CoGeNiSi (space group P2₁/m) / DFT (PBEsol) / mean Co-site bond distance (CN = 10) 2.476 Å
PdCo3Ge2Si2 (space group Pm) / DFT (PBE) / mean Co-site bond distance (CN = 10) 2.568 Å
CoGe₂Si₆W₃ (space group C2/m) / DFT (PBE) / mean Co-site bond distance (CN = 10) 2.558 Å
Co₃GeNiSi₃ (space group Pm) / DFT (r2SCAN) / mean Co-site bond distance (CN = 10) 2.486 Å
Co₂PdPtSi₄ (space group Pm) / DFT (PBE) / mean Co-site bond distance (CN = 10) 2.531 Å
CoNi₃Si₄ (space group Pm) / DFT (PBE) / mean Co-site bond distance (CN = 10) 2.471 Å